Simulation summary

* GaAs (gallium arsenide), chromium dopant on a gallium site, charge 0, spin 3/2, about C3v symmetry, nucleus: As with 4 Ga at 2.45 Å, 6.14 Å from the atom with the most spin, mean of 3 alike: hybrid DFT (HSE06) ⁷⁵As NQCC -3.55 MHz, quadrupole asymmetry parameter 0.58, spin density integrated over the atom's Voronoi cell 0.002 electrons, PAW-sphere s spin population of the atom 0.001 electrons
* AlN (aluminum nitride), complex of a lithium dopant on an aluminum site and a beryllium dopant on an aluminum site, most favourable atomic arrangement for each defect charge: DD-r²SCAN (remark: the spin is unsure; not checked against measurements) charge-state transition level (0/-1) referenced to the VBM 1.45 eV, linear pressure coefficient of ε(0/-1) − E_VBM -3 meV/GPa, linear pressure coefficient of E_CBM − ε(0/-1) 47 meV/GPa
* MoN (molybdenum mononitride) [Pnma], helium interstitial defect, at 1 bar He, assuming no compound formation: r²SCAN+rVV10 on rescaled r²SCAN geometries (remark: not checked against measurements; the defect's cell may have distorted, which slightly raises its energy) log₁₀ solubility of He (He/host atomic ratio) at 100 °C -65.2, log₁₀ solubility of He (He/host atomic ratio) at 400 °C -39.3, log₁₀ solubility of He (He/host atomic ratio) at 800 °C -27.3
* indium zinc oxide (amorphous, 1 In per 2 Zn), O atom (neighbours Zn at 1.95 Å (which has 4 O), In at 2.06 Å (5 O), In at 2.13 Å (4 O); 2.65 Å from the defect) at an O vacancy holding two H (charge 0; as two H on metals; the missing O was bonded to 2 In and 2 Zn; nearest metals Zn at 1.9 Å, In at 2.4 Å, Zn at 2.6 Å, In at 2.8 Å and Zn at 3.0 Å): HSE06 ΔSCF on r²SCAN geometries (remark: not checked against measurements; a learned potential made the glass) O 1s BE shift vs. mean O BE of the defect-free film -0.67 eV